Calculated properties

With r2SCAN, we obtain for Au2AgSn in P4/mmm a C13 of 89.59 GPa, a C33 of 168.5 GPa, a C44 of 25.57 GPa and a Poisson's ratio (Hill) of 0.401.
With r2SCAN, we obtain for α-Ta2C in P-3m1 a C13 of 147.9 GPa, a C33 of 531.3 GPa, a C44 of 138.5 GPa, a Poisson's ratio (Hill) of 0.267, a longitudinal wave velocity of the polycrystalline aggregate of 5.622 km/s and a vt (polycrystal) of 3.168 km/s.
With rVV10, we obtain for tetragonal FeRh4ZnCd2 in P4/mmm (remark: not the ground state) a C13 of 138.3 GPa, a C33 of 184.1 GPa, a C44 of 70.95 GPa, a max. atomic spin moment ms of 3.260 μB, a MCA energy (positive for easy-axis anisotropy) of -0.036 meV per atom and a MAE per unit volume (positive for easy-axis anisotropy) of -0.369 MJ/m³.
Calculations on tetragonal Ag2AuAl in P4/mmm with PBEsol yield a C13 of 118.1 GPa, a C33 of 138.8 GPa, a C44 of 45.79 GPa, a Poisson's ratio (Hill) of 0.386, a longitudinal wave velocity of the polycrystalline aggregate of 3.894 km/s and a vt (polycrystal) of 1.678 km/s.
Calculations on HfAlGa2 in P4/mmm with r2SCAN yield a C13 of 82.50 GPa, a C33 of 189.6 GPa, a C44 of 52.85 GPa, a Poisson's ratio (Hill) of 0.330, a longitudinal wave velocity of the polycrystalline aggregate of 4.398 km/s and a vt (polycrystal) of 2.217 km/s.
With r2SCAN+D3(BJ), we obtain for Sc2SSe2 in R3m a C13 of 13.69 GPa, a C33 of 47.24 GPa, a C44 of 12.25 GPa and a Poisson's ratio (Hill) of 0.246.
Calculations on trigonal RbIrS2 in P-3m1 with r2SCAN yield a C13 of 38.83 GPa, a C33 of 121.9 GPa, a C44 of 33.11 GPa, a Poisson's ratio (Hill) of 0.268, a longitudinal wave velocity of the polycrystalline aggregate of 4.507 km/s and a vt (polycrystal) of 2.538 km/s.
With PBEsol, we obtain for tetragonal YZrN2 in P4/mmm a C13 of 93.54 GPa, a C33 of 470.8 GPa, a C44 of 143.1 GPa, a Poisson's ratio (Hill) of 0.211, a longitudinal wave velocity of the polycrystalline aggregate of 7.974 km/s and a vt (polycrystal) of 4.826 km/s.
With PBEsol+D3(BJ), we obtain for trigonal Ca2PbCl6 in P-31m a C13 of 16.51 GPa, a C33 of 26.70 GPa, a C44 of 9.69 GPa and a Poisson's ratio (Hill) of 0.306.
Calculations on 9R-ZnS in R3m with r2SCAN yield a C13 of 44.97 GPa, a C33 of 149.7 GPa, a C44 of 30.09 GPa, a Poisson's ratio (Hill) of 0.304, a longitudinal wave velocity of the polycrystalline aggregate of 5.514 km/s and a vt (polycrystal) of 2.928 km/s. Measurements on ZnS (F-43m) find a Poisson's ratio of 0.28 (multispectral grade). Measurements on ZnS (sphalerite, F-43m) find a longitudinal speed of sound of 5.38 km/s (isotropic polycrystalline average) and a transverse speed of sound of 2.56 km/s (mean value for mineral).
With LDA, we obtain for tetragonal Ir2NiSn in P4/mmm a C13 of 226.7 GPa, a C33 of 343.5 GPa, a C44 of 137.9 GPa, a Poisson's ratio (Hill) of 0.316, a longitudinal wave velocity of the polycrystalline aggregate of 5.048 km/s and a vt (polycrystal) of 2.616 km/s.
With r2SCAN, we obtain for ScZrP2 in R-3m a C13 of 82.57 GPa, a C33 of 195.5 GPa, a C44 of 98.17 GPa, a Poisson's ratio (Hill) of 0.235, a longitudinal wave velocity of the polycrystalline aggregate of 7.132 km/s and a vt (polycrystal) of 4.196 km/s.
Calculations on trigonal Ca2PbBr6 in P-31m with r2SCAN+D3(BJ) yield a C13 of 8.52 GPa, a C33 of 17.98 GPa, a C44 of 5.22 GPa and a Poisson's ratio (Hill) of 0.281.
With LDA, we obtain for tetragonal Zr2HgAl in P4/mmm a C13 of 102.8 GPa, a C33 of 201.3 GPa, a C44 of 100.7 GPa, a Poisson's ratio (Hill) of 0.306, a longitudinal wave velocity of the polycrystalline aggregate of 4.761 km/s and a vt (polycrystal) of 2.517 km/s.
With PBEsol, we obtain for Nb2Ir2GaBi in I-42d (on the lattice of Nb2Co2GaBi) a C13 of 284.0 GPa, a C33 of 427.8 GPa, a C44 of 87.90 GPa, a Poisson's ratio (Hill) of 0.386, a longitudinal wave velocity of the polycrystalline aggregate of 5.584 km/s and a vt (polycrystal) of 2.404 km/s.
Calculations on tetragonal Sc2HfIn in P4/mmm with PBEsol yield a C13 of 69.82 GPa, a C33 of 100.4 GPa, a C44 of 80.01 GPa, a Poisson's ratio (Hill) of 0.255, a longitudinal wave velocity of the polycrystalline aggregate of 4.447 km/s and a vt (polycrystal) of 2.551 km/s.
Calculations on hexagonal Eu in P6_3/mmc with HSE06 yield a C13 of 1.34 GPa, a C33 of 28.99 GPa, a C44 of 4.61 GPa, a max. atomic spin moment ms of 7.298 μB, a Poisson's ratio (Hill) of 0.284 and a longitudinal wave velocity of the polycrystalline aggregate of 1.955 km/s. When Eu (Im-3m) is measured, the longitudinal speed of sound is 1.931 km/s (293 K). When Eu (bcc, Im-3m) is measured, the Poisson's ratio is 0.167. When Eu (phase not stated) is measured, the ordered moment is 5.9 μB (for Eu, 4.2 K, neutron diffraction).
With r2SCAN, we obtain for tetragonal NbPt2Co in P4/mmm a C13 of 197.3 GPa, a C33 of 409.6 GPa, a C44 of 145.5 GPa, a Poisson's ratio (Hill) of 0.291, a longitudinal wave velocity of the polycrystalline aggregate of 5.325 km/s and a vt (polycrystal) of 2.893 km/s.
Calculations on tetragonal Pd2CuSn in P4/mmm with LDA yield a C13 of 156.8 GPa, a C33 of 242.4 GPa, a C44 of 68.15 GPa, a Poisson's ratio (Hill) of 0.357, a longitudinal wave velocity of the polycrystalline aggregate of 4.822 km/s and a vt (polycrystal) of 2.273 km/s.
With PBEsol, we obtain for tetragonal Fe3Pt4Cu in P4/mmm a C13 of 178.7 GPa, a C33 of 315.4 GPa, a C44 of 122.6 GPa, a max. atomic spin moment ms of 2.886 μB, a Poisson's ratio (Hill) of 0.308 and a longitudinal wave velocity of the polycrystalline aggregate of 4.811 km/s.
Calculations on MoWC2 in P-6m2 (on the lattice of NbMoC2) with r2SCAN yield a C13 of 117.9 GPa, a C33 of 833.7 GPa, a C44 of 245.6 GPa, a Poisson's ratio (Hill) of 0.187, a longitudinal wave velocity of the polycrystalline aggregate of 7.382 km/s and a vt (polycrystal) of 4.581 km/s.
Calculations on rhombohedral Mn2Co4AlSi in R-3m with PBEsol yield a C13 of 117.8 GPa, a C33 of 457.1 GPa, a C44 of 102.2 GPa, a max. atomic spin moment ms of 2.736 μB, a Poisson's ratio (Hill) of 0.281 and a longitudinal wave velocity of the polycrystalline aggregate of 7.139 km/s.
Calculations on CoAu2Ga2 in P3m1 with PBEsol yield a C13 of 112.7 GPa, a C33 of 194.0 GPa, a C44 of 27.83 GPa, a max. atomic spin moment ms of 0.728 μB, a Poisson's ratio (Hill) of 0.407 and a longitudinal wave velocity of the polycrystalline aggregate of 3.726 km/s.
Calculations on Xe in P63/mmc with HSE06+D3 yield a C13 of 0.81 GPa, a C33 of 3.39 GPa, a C44 of 0.76 GPa and a Poisson's ratio (Hill) of 0.277.